DFT results

N-substituted 2H-MoS2 (P63/mmc, 1.56% of S replaced, N_N = 5.8×10²⁰ cm⁻³), layered bulk, neutral dopants in a periodic supercell, undoped r2SCAN+rVV10 lattice parameters, without SOC by r2SCAN on r2SCAN+rVV10 geometries (remark: the same calculation in HSE06 missed its lab check; the mass is rough, as the band is strongly mixed) -> optical effective mass of holes m*_opt 1.04 m_0, ħω_p 0.875 eV